First-principles data

* Hf3AlC2 MAX phase: r2SCAN meta-GGA near-Fermi-level density of states (DOS, window half-width ≈ 0.4 eV) 0.229 states/eV per atom
* CoPd2Ni5 (R3m): mTASK near-Fermi-level density of states (DOS, window half-width ≈ 0.4 eV) 1.054 states/eV per atom, spin polarization near the Fermi level -74.35 %, largest single-site spin moment (m_max) 2.137 Bohr magnetons
* BaPtIn3 (P4/nmm), neutral indium vacancy (next to 4 Pt), simulation box of 30 atoms: HSE06 hybrid DFT near-Fermi-level density of states (DOS, window half-width ≈ 0.4 eV) 0.403 states/eV per atom
* Hf2SiAsTe2, neutral Si vacancy in a sheet, 54-atom cell: r2SCAN meta-GGA (remark: doubtful) near-Fermi-level density of states (DOS, window half-width ≈ 0.4 eV) 0.218 states/eV per atom